Calculated properties

4H-SiC (P63mc), S on C's site next to Ti on Si's site, 4H polytype, charge +1, Cs but nearly C3v symmetry, atom: the defect's S, with 3 Si and 1 Ti as neighbours by DFT (r2SCAN) -> single-atom spring constant k<sub>max</sub> along the stiffest direction with all other atoms clamped 19.5 eV/Å², on-site IFC (intermediate axis, other atoms fixed) 18.9 eV/Å², on-site force constant along the softest direction (all other atoms fixed) 17.6 eV/Å²
reaction Ru(acac)2(CO)2* → Ru(acac)2(CO)* + CO* on Ru(0001) precovered with 5.7 NH per nm², 1.59 nm² cell, acac: acetylacetonate by r2SCAN+rVV10//rev-vdW-DF2 (remark: the same calculation in rev-vdW-DF2 missed its lab check on clean surfaces' barriers) -> forward activation barrier from the adsorbed reactant 0.27 eV
an O vacancy with added 2 H near the interface of Si4O5N2 on Si(001), 1.5 Å into the amorphous Si4O5N2 from interface 1 by DFT (r2SCAN) (remark: one site in one model; this method missed its lab check) -> d(Si-H), q = 0 1.462 Å, ω<sub>e</sub> of the Si-H stretch, charge state 0 2314 cm-1, fundamental Si-H stretch frequency (anharmonic), charge state 0 2244 cm-1, harmonic Si-D bond-stretching wavenumber, charge state q = 0 1665 cm-1, anharmonic Si-deuterium stretching vibrational frequency in the 0 charge state 1629 cm-1
Ti3SiC2 (P63/mmc), Ag migration by the vacancy mechanism, on Si's site, paired with a vacancy of Si by RPBE on r2SCAN geometries (remark: not checked against measurements) -> impurity–vacancy binding energy (positive if attractive) -0.01 eV
diamond cubic Si (Fd-3m), Sn on Si's site next to Te on Si's site, charge +1, spin 1/2, about C3v symmetry, nucleus: Te with 3 Si at 2.62 to 2.63 Å and 1 Sn at 2.83 Å, part of the defect, 2.62 Å from the atom with the most spin by r2SCAN on HSE06 geometries (remark: probably depends on the cell's size) -> Voronoi atomic spin population ρ 0.013 electrons
epitaxial Al<sub>0.25</sub>Ga<sub>0.75</sub>N constrained to the in-plane lattice of its GaN(0001) substrate, Ga atom (bonded to 1 H at 1.84 Å and 4 N at 1.97 to 2.04 Å; bonded to the added H; 4.2 Å into the Al0.25Ga0.75N from the interface at the Ga face (0001) of GaN) at interstitial H (charge -1; 4.8 Å into the Al0.25Ga0.75N from the interface at the Ga face (0001) of GaN) in a stack by r2SCAN ΔSCF on HSE06 geometries (remark: atoms' shifts narrowly missed their lab check; one small model of the interface; the alloy is an ordered stand-in) -> ΔE<sub>B</sub>(Ga 2p) relative to the same atom in the defect-free system -0.70 eV
zinc-blende GaAs (F-43m), Ta on Ga's site, charge +1, spin 1/2, about D2d symmetry, nucleus: Ga with 4 As at 2.45 Å, 8.02 Å from the atom with the most spin, mean of 8 alike by DD-PBE0 on HSE06 geometries -> Voronoi atomic spin population ρ 0.001 electrons
tetragonal ordered Ge<sub>0.25</sub>Si<sub>0.75</sub> (#115), Mg atom occupying a Si lattice site (Mg<sub>Si</sub>), ordered alloy, 2g site coordinated by 2 Si and 2 Ge, mean distance 2.38 Å by DFT (r2SCAN) (remark: the spin is unsure) -> unpaired-spin count for q = -1 1, unpaired-spin count for q = -2 0.0, local magnetic moment on the Mg atom in charge state -1, within its PAW sphere 0.02 μ_B
hydroxylated monoclinic ZrO2(001), with 7.5 bridging OH per nm², reaction O-AlMeCl* + H2O → O-AlCl(OH)* + CH4 (co-reactant's ligand exchange; following O-H* + AlMe2Cl → O-AlMeCl* + CH4; the grafted Al is bonded to two O and one OH of the surface), 1.07 nm² cell by rev-vdW-DF2//r2SCAN+rVV10 (remark: not checked against measurements) -> initial-state adsorption energy ΔE<sub>ads</sub> (negative if energetically favourable) -0.91 eV, ΔE<sub>rxn</sub> (separated reactants → separated products) -1.51 eV, reaction energy at the best site found, after byproduct desorption and relative to the separated reactants -1.84 eV, E(adsorbed products before desorption) − E(separated reactants) -1.73 eV, energy required to desorb the gaseous product 0.22 eV
anatase (TiO<sub>2</sub>), interstitial La (La<sub>i</sub>), at the global minimum of its migration energy profile by hybrid DFT (HSE06) (remark: a rival form or path lies close; not checked against measurements) -> lowest principal value of the defect elastic dipole, q = +3, Fermi energy at the valence-band maximum (expansion positive) 42.8 eV, second-largest principal value of the elastic dipole tensor P<sub>ij</sub> at q = +3 with the Fermi level at the valence band edge (positive sign for expansion) 55.2 eV, P<sub>max</sub>(q = +3, E<sub>F</sub> = E<sub>VBM</sub>), largest eigenvalue of the elastic dipole tensor (positive = expansion) 58.3 eV
amorphous phase of In-Ga-Zn-O with 1:3:6 cation stoichiometry, O atom (bonded to 1 In, 1 Ga and 1 Zn; 3.58 Å from the defect) at an O vacancy holding one H (charge -1; as H on metal; the missing O was bonded to 1 In, 1 Ga and 2 Zn; nearest metals Zn at 1.6 Å, Zn at 1.8 Å, Ga at 2.2 Å, In at 2.3 Å and Zn at 2.6 Å) by DFT (r2SCAN) (remark: not checked against measurements; a learned potential made the glass; it may ionize in a larger cell; metals trap two of the electrons, and in HSE06 such forms are almost never as stable as charge +1; without the cell's charged background, about 0.2 eV higher per unit of positive charge; with the core hole its sign may differ) -> initial-state ΔBE(O 1s) vs. the O mean in the defect-free film -0.40 eV, initial-state contribution to the O 1s binding energy shift, referenced to the same atom with no defect present -0.26 eV
single boron atom on the (211) face of molybdenum by transition-state theory on PBEsol with r2SCAN+rVV10's prefactor (remark: the same calculation in r2SCAN+rVV10 missed its lab check on barriers) -> surface-diffusion hop rate per path, lowest-barrier direction, 25 °C 0.042 s⁻¹, surface-diffusion hop rate per path, lowest-barrier direction, 100 °C 32 s⁻¹, surface-diffusion hop rate per path, lowest-barrier direction, 250 °C 61000 s⁻¹, surface-diffusion hop rate per path, lowest-barrier direction, 400 °C 4.1e+06 s⁻¹
W (Pm-3n), interstitial He, another low site, He next to 4 W, 1.61 Å from the nearest ideal W site by r2SCAN+rVV10 on rescaled r2SCAN geometries (remark: not checked against measurements) -> energy relative to the most stable r2SCAN site (He with 4 W neighbors) excluding zero-point energy 0.08 eV
OH/H<sub>2</sub>O-terminated AlN(0001) (3:1, one adsorbate on each top Al atom), Cl atom (no bond to the surface; accepting 3 H bonds from O) of reacted HCl (split into Cl (with no bond to the surface) and H (on O)), coverage 1.00 × 10¹⁴ cm⁻² by PBEsol ΔSCF on r2SCAN+rVV10 geometries (remark: not checked against measurements; the slab has an unscreened polarization field; the surface is metastable, as it has a lower form; other products may be lower) -> Cl 2p3/2 XPS chemical shift referenced to the Cl atom bonded to H in the free HCl molecule -4.68 eV
TaN (P-6m2), Mn migration by the interstitial mechanism by DFT (r2SCAN) (remark: not checked against measurements) -> migration energy in the (001) plane 3.64 eV, upper bound on the barrier to 3D long-range migration, E<sub>m</sub> 3.69 eV, dissolution energy of Mn at the rate-limiting saddle point (reference: bulk manganese) 11.77 eV
α-GaN, complex of interstitial F and a Mg atom occupying a Ga lattice site (F<sub>i</sub>–Mg<sub>Ga</sub>), defect charge 0, Cs point symmetry by RPBE at r2SCAN's lattice -> F–N bond length at the defect 1.519 Å, Mg–F bond length at the defect 1.879 Å
orthorhombic Ta<sub>3</sub>N<sub>5</sub> (#63), vanadium atom occupying a Ta lattice site, 8f position, CN = 6 (N), average neighbour distance 2.09 Å by DD-RSH-CAM -> minimum V–N interatomic distance in charge state +4 1.79 Å, magnitude of the V displacement from its lattice site for defect charge +4 0.37 Å, minimum V–N interatomic distance in charge state +3 1.85 Å, magnitude of the V displacement from its lattice site for defect charge +3 0.64 Å, minimum V–N interatomic distance in charge state 0 1.72 Å, magnitude of the V displacement from its lattice site for defect charge 0 0.17 Å
Ga–P oxidation by Br<sub>2</sub>(aq) in GaP modeled as the Ga(OH)<sub>2</sub>(H<sub>2</sub>O)-PH<sub>2</sub> cluster, stepwise oxidative pathway, 1 M etchant, 3 added explicit waters by r2SCAN-D4/SMD//B3LYP-D4 (remark: this method missed its lab check; includes the metal's uptake of water; the metal may hold too few waters) -> Gibbs energy of the intermediate relative to the separated reactants (with the bond whole and no new group other than water on the metal after the oxidant has split, 25 °C) -171.7 kJ/mol
HfO<sub>2</sub> on (001) silicon, Si atom (bonded to 1 O at 1.62 Å, 1 N at 1.84 Å and 2 Si at 2.41 to 2.44 Å; bonded to the added N; 0.8 Å into the Si from the interface) at a Si dangling bond (backed by three Si) with N in place of the Si (charge 0; 1.2 Å into the Si from the interface) in a stack by r2SCAN ΔSCF on HSE06 geometries (remark: atoms' shifts narrowly missed their lab check; one small model of the interface; the frozen core made Si's shifts 12% too large in test molecules) -> Si 2p CLS vs. the average BE inside defect-free Si 1.25 eV
tetragonal TaTiN<sub>2</sub> (#141), interstitial Au (Au<sub>i</sub>), alloy with ordered site occupancies by PBEsol on r2SCAN geometries (remark: not checked against measurements; it pushes an atom of N off its site) -> solution energy of Au relative to bulk Au 10.66 eV
gas-phase abstraction Ir(MeCp)(chd) + F → Ir(cyclo[C(CH2)CHCHCHCH])(chd) + HF, chd: 1,3-cyclohexadiene by ωB97X-D3(BJ) -> charge on Ir in the first product from Hirshfeld population analysis 0.16 e, r(F–H) for the bond formed in the second product 0.93 Å, Mayer's bond order for the new fluorine-hydrogen bond in the second-listed product 0.97, partial atomic charge of fluorine in the second product (Hirshfeld method) -0.22 e
the reaction Al(N(CH3)2)Cl2* → AlCl2* + N(CH3)2* on Al/Cu-terminated θ-CuAl2(101) by harmonic transition-state theory on optB88-vdW//rev-vdW-DF2 (remark: the same calculation in rev-vdW-DF2 missed its lab check on barriers) -> log10 of the rate constant of the forward reaction in s⁻¹ at 200 °C 6.8, log10 of the rate constant of the forward reaction in s⁻¹ at 300 °C 7.9, log10 of the rate constant of the forward reaction in s⁻¹ at 400 °C 8.8, log10 k<sub>b</sub> (s⁻¹ per site, unit coverages) at 300 °C 11.9, log10 of the reactive sticking probability at 300 °C 0.0
Zn-Sn codoped zincblende AlN with 12.5% and 12.5% of the cations replaced, respectively, unstressed, disorder represented by a single Al<sub>36</sub>Zn<sub>6</sub>Sn<sub>6</sub>N<sub>48</sub> quasirandom cell by DFT-PBEsol (remark: not checked against measurements) -> energy relative to the wurtzite phase -2.1 meV per formula unit
amorphous phase of In-Ga-Zn-O with 3:2:1 cation stoichiometry, O atom (bonded to 2 In and 1 Ga; 3.78 Å from the defect) at interstitial H (charge -1; as H on metal; nearest metals In at 1.9 Å, In at 1.9 Å, Zn at 2.3 Å, In at 2.7 Å and Ga at 3.3 Å) by DFT (r2SCAN) (remark: not checked against measurements; a learned potential made the glass; usually not the lowest form at this charge; without the cell's charged background, about 0.2 eV higher per unit of positive charge; with the core hole its sign may differ) -> initial-state ΔBE(O 1s) vs. the O mean in the defect-free film -0.10 eV, initial-state contribution to the O 1s binding energy shift, referenced to the same atom with no defect present 0.06 eV